{"formula": "CuInP2S6-type monolayer of CuInP2S6 at the transition state of uniform reversal with its dipole like the polar form's", "case": "the polar form is taken with its dipole pointing up, in an applied vertical field D/ε0, positive upward, atoms held fixed", "xc": "PBEsol", "remark": "not checked against measurements", "energy relative to its polar form at -2 V/nm [meV per 10-atom cell]": 205.28, "energy relative to its polar form at -1 V/nm [meV per 10-atom cell]": 211.31, "energy relative to its polar form at -0.4 V/nm [meV per 10-atom cell]": 214.98, "energy relative to its polar form at 0 V/nm [meV per 10-atom cell]": 217.44, "energy relative to its polar form at 0.4 V/nm [meV per 10-atom cell]": 219.93, "energy relative to its polar form at 1 V/nm [meV per 10-atom cell]": 223.70}